Simulation summary

1. ordered AlP0.5Sb0.5 in R3m, No. 160, neutral P vacancy, 28-atom simulation cell, with respect to the elemental phases: SevenNet-0+D3(BJ) (machine-learned potential) formation enthalpy 2.55 eV
2. molybdenum in Im-3m, No. 229, neutral interstitial O, 54-atom simulation cell, with respect to the elemental phases: optB88-vdW (remark: doubtful: it includes the strain energy of another functional's geometry) formation enthalpy 0.02 eV
3. ordered Na0.5Li0.5NbO3 in R3, No. 146, neutral Li antisite on the Nb site (site 1 of 2), 40-atom simulation cell, with respect to the elemental phases: LDA formation enthalpy 12.59 eV
4. Zr2RuC in P6_3/mmc, No. 194, neutral Zr interstitial, 32-atom simulation cell, with respect to the elemental phases: MACE-MPA-0 (machine-learned potential) (remark: doubtful: the cell's symmetry or starting geometry may have kept it from a lower structure) formation enthalpy 2.52 eV
5. lautite (CuAsS), neutral As interstitial, 24-atom simulation cell, with respect to the elemental phases: LDA formation enthalpy 2.33 eV
6. ordered PbBr0.5I1.5 in P3m1, No. 156, neutral Br vacancy, 24-atom simulation cell, with respect to the elemental phases: vdW-DF-cx (remark: doubtful: it includes the strain energy of another functional's geometry) formation enthalpy 3.00 eV
7. zeta-Fe2N-type tungsten semicarbide, neutral C vacancy, supercell size: 24 atoms, chemical potential limit: W-rich: PBEsol formation enthalpy 0.37 eV
8. ordered Zr0.5Ti0.5N in P4/mmm, No. 123, neutral N vacancy (next to 4 Ti and 2 Zr), 32-atom simulation cell, with respect to the elemental phases: r2SCAN (remark: doubtful: it includes the strain energy of another functional's geometry) formation enthalpy 3.12 eV
9. Ga4AsSb3 in P3m1, neutral Ga vacancy (site 3 of 4), 32-atom cell, from the pure elements: PET-OMat-S (machine-learned potential) formation enthalpy 1.83 eV
10. ordered Mg0.375Cd0.125Zn0.5O in Pm, No. 6, neutral Mg vacancy (site 3 of 3), 32-atom simulation cell, with respect to the elemental phases: PBE formation enthalpy 8.00 eV
11. In3AsSb2 in P-3m1, No. 164, neutral In interstitial, 24-atom simulation cell, with respect to the elemental phases: PBEsol formation enthalpy 0.78 eV
12. Bi2TiMoO8 in C2, neutral Ti-on-Bi antisite (site 2 of 2), 24-atom cell, from the pure elements: PBE formation enthalpy -2.93 eV
13. SnBiSbTe4 in R3m, No. 160, neutral Te vacancy (next to 3 Bi and 3 Sn), 28-atom simulation cell, with respect to the elemental phases: PET-OMat-S (machine-learned potential) (remark: doubtful: it includes the strain energy of another functional's geometry) formation enthalpy 1.70 eV
14. InGaAsBi in Pmm2, No. 25, neutral Bi vacancy, in-plane biaxial strain of +2.4%, (100)-oriented ({100} in the tetragonal setting), supercell size 32 atoms, elemental reference states: PET-OMAD-S (machine-learned potential) formation enthalpy 0.91 eV
15. Y2GeSiO7 in Cm, neutral Si vacancy, 55-atom cell, from the pure elements: r2SCAN+D3(BJ) (remark: doubtful: it includes the strain energy of another functional's geometry) formation enthalpy 16.07 eV
16. SiO2 in P-1, neutral O interstitial, 36-atom cell, O-rich: AM05 (remark: doubtful: it includes the strain energy of another functional's geometry) formation enthalpy 1.92 eV